Compound	System	Theory	Remark	Initial-state O 1s binding energy relative to the average for oxygen in the defect-free film [eV]	Initial-state ΔBE(O 1s) vs. the same atom without the defect [eV]
amorphous InGaZnO4	O atom (bonded to 1 In, 1 Ga and 1 Zn; to 1 In, 1 Ga and 2 Zn without the defect; 2.49 Å from the defect) at an O vacancy (charge 0; the missing O was bonded to 2 Ga and 1 Zn; nearest metals In at 2.1 Å, Zn at 2.1 Å, Ga at 2.2 Å, Ga at 2.9 Å and In at 3.2 Å)	r2SCAN	not checked against measurements; a learned potential made the glass; with the core hole its sign may differ	0.05	0.13